Computed values

With r²SCAN, we obtain for hexagonal Sn3AlZr5 [P63/mcm, hexagonal] a density of 7.19 g/cm³, an energy above competing phases of -23 meV/atom, a cohesive energy of 5.30 eV/atom and a states at Fermi level of 0.64 per eV per atom.
Experiment gives LiGaO2 (Pna21) a density of 4.19 g/cm³ (orthorhombic, class 2mm). With r²SCAN, we obtain for β-lithium metagallate a density of 4.21 g/cm³ and a cohesive energy of 4.74 eV/atom.
Calculations on L12 Pt3Sc [Pm-3m, cubic] with revTPSS yield a density of 16.92 g/cm³ and a states at Fermi level of 0.73 per eV per atom.
With r²SCAN, we obtain for monoclinic BeNb2Si [P21/m, monoclinic] a density of 6.52 g/cm³, an energy above competing phases of -49 meV/atom, a cohesive energy of 5.98 eV/atom and a states at Fermi level of 0.24 per eV per atom.
Calculations on orthorhombic Zn5Ag5Ca2 [Pmmm, orthorhombic] with r²SCAN+rVV10 yield a density of 7.09 g/cm³, an energy above competing phases of 5 meV/atom, a cohesive energy of 2.60 eV/atom and a states at Fermi level of 0.42 per eV per atom.
Calculations on orthorhombic Zn5Mn3 [Cmmm, orthorhombic] with r²SCAN+rVV10 yield a density of 7.36 g/cm³, an energy above competing phases of 22 meV/atom, a cohesive energy of 2.44 eV/atom and a states at Fermi level of 0.40 per eV per atom.
With r²SCAN, we obtain for tetragonal Ni2Li2H5 [P4/mmm, tetragonal] a density of 3.70 g/cm³, an energy above competing phases of 18 meV/atom, a cohesive energy of 2.95 eV/atom and a states at Fermi level of 0.14 per eV per atom.
With r²SCAN, we obtain for trigonal In3Te2 [P-3m1, trigonal] a density of 6.08 g/cm³, an energy above competing phases of 143 meV/atom, a cohesive energy of 2.59 eV/atom and a states at Fermi level of 0.46 per eV per atom.
Calculations on orthorhombic Mo12In11FeO48 [Cmmm, orthorhombic] with r²SCAN+U yield a density of 6.25 g/cm³ and an energy above competing phases of 11 meV/atom.
Calculations on monoclinic CrInCl6 [C2, monoclinic] with r²SCAN+rVV10 yield a density of 3.24 g/cm³, an energy above competing phases of 8 meV/atom and a cohesive energy of 3.30 eV/atom.
As measured, Te6O11Cl2 (Cmcm) has a density of 5.52 g/cm³ (X-ray density). Calculations on orthorhombic Te6O11Cl2 [Cmcm, orthorhombic] with r²SCAN+rVV10 yield a density of 5.52 g/cm³, an energy above competing phases of -27 meV/atom and a cohesive energy of 3.68 eV/atom.
Calculations on orthorhombic In3HgZr2 [Cmmm, orthorhombic] with r²SCAN yield a density of 9.20 g/cm³, an energy above competing phases of -16 meV/atom, a cohesive energy of 3.55 eV/atom and a states at Fermi level of 0.42 per eV per atom.
Calculations on tetragonal InMg2AgTe4 [I-42m, tetragonal] with r²SCAN+rVV10 yield a density of 4.86 g/cm³, an energy above competing phases of 9 meV/atom and a cohesive energy of 3.10 eV/atom.
With r²SCAN, we obtain for hexagonal NiRe3 [P63/mmc, hexagonal] a density of 18.89 g/cm³, an energy above competing phases of -100 meV/atom, a cohesive energy of 6.94 eV/atom and a states at Fermi level of 0.34 per eV per atom.
As measured, Cr5S6 (P-31c) has a density of 4.261 g/cm³ (x-ray). With r²SCAN, we obtain for trigonal Cr5S6 a density of 4.11 g/cm³, an energy above competing phases of -2 meV/atom, a cohesive energy of 4.17 eV/atom and a states at Fermi level of 0.49 per eV per atom.
Calculations on Gd2Ni2Zn [Immm] with r²SCAN yield a density of 8.92 g/cm³, an energy above competing phases of -15 meV/atom, a cohesive energy of 4.14 eV/atom and a states at Fermi level of 0.61 per eV per atom.
With r²SCAN, we obtain for rhombohedral In4Ba3O9 [R32, rhombohedral] a density of 6.83 g/cm³, an energy above competing phases of 18 meV/atom and a cohesive energy of 4.82 eV/atom.
Calculations on orthorhombic InCu2Sc6 [Immm, orthorhombic] with r²SCAN yield a density of 4.45 g/cm³, an energy above competing phases of 33 meV/atom, a cohesive energy of 4.08 eV/atom and a states at Fermi level of 0.65 per eV per atom.
With r²SCAN+U, we obtain for tetragonal Ti4BaO6 [P4/mmm, tetragonal] a density of 5.26 g/cm³ and an energy above competing phases of 62 meV/atom.
With r²SCAN, we obtain for tetragonal AuHf2 [I4/mmm, tetragonal] a density of 15.19 g/cm³, an energy above competing phases of -66 meV/atom, a cohesive energy of 5.88 eV/atom and a states at Fermi level of 0.28 per eV per atom.
With LDA, we obtain for HfTa3C4 [Pm-3m] a density of 14.52 g/cm³, an energy above competing phases of 10 meV/atom and a states at Fermi level of 0.28 per eV per atom.
With r²SCAN, we obtain for C11b PdTi2 a density of 7.02 g/cm³, an energy above competing phases of -30 meV/atom, a cohesive energy of 4.93 eV/atom and a states at Fermi level of 0.58 per eV per atom.
Calculations on rhombohedral Al10MgO16 [R3m, rhombohedral] with r²SCAN yield a density of 3.64 g/cm³, an energy above competing phases of 30 meV/atom and a cohesive energy of 6.34 eV/atom.
Calculations on trigonal PtPd2 [P-3m1, trigonal] with r²SCAN yield a density of 14.99 g/cm³, an energy above competing phases of 9 meV/atom, a cohesive energy of 4.65 eV/atom and a states at Fermi level of 1.50 per eV per atom.
In the lab, CuHoPbSe3 (orthorhombic) shows a density of 7.827 g/cm³ (X-ray). With r²SCAN, we obtain for orthorhombic CuHoPbSe3 [Pnma, orthorhombic] a density of 7.70 g/cm³ and an energy above competing phases of -8 meV/atom.
Calculations on CePtSi [I41md] with r²SCAN yield a density of 9.41 g/cm³, an energy above competing phases of -56 meV/atom, a cohesive energy of 5.98 eV/atom and a states at Fermi level of 1.01 per eV per atom.
With r²SCAN, we obtain for tetragonal Co2CaB2 [I4/mmm, tetragonal] a density of 4.82 g/cm³, an energy above competing phases of -15 meV/atom, a cohesive energy of 5.13 eV/atom and a states at Fermi level of 0.16 per eV per atom.
With PBEsol, we obtain for Ca7GeRu16O48 [Cm] a density of 5.13 g/cm³ and an energy above competing phases of 64 meV/atom.
Calculations on monoclinic LaCN2Cl [P21/m, monoclinic] with r²SCAN+rVV10 yield a density of 4.50 g/cm³, an energy above competing phases of -65 meV/atom and a cohesive energy of 6.10 eV/atom.
With r²SCAN, we obtain for orthorhombic SrSi6N8 [Imm2, orthorhombic] a density of 3.48 g/cm³, an energy above competing phases of -4 meV/atom and a cohesive energy of 5.83 eV/atom.
With r²SCAN, we obtain for SrCoGa4 [Pmma] a density of 6.40 g/cm³, an energy above competing phases of 59 meV/atom, a cohesive energy of 3.33 eV/atom and a states at Fermi level of 0.33 per eV per atom.
With r²SCAN, we obtain for orthorhombic Ga3PdSr [Cmcm, orthorhombic] a density of 6.65 g/cm³, an energy above competing phases of -30 meV/atom, a cohesive energy of 3.54 eV/atom and a states at Fermi level of 0.27 per eV per atom.